Simulation summary

AuAlSSe (space group I212121); SG4; lowest optical phonon at the zone centre (negative if imaginary): -41.84 cm⁻¹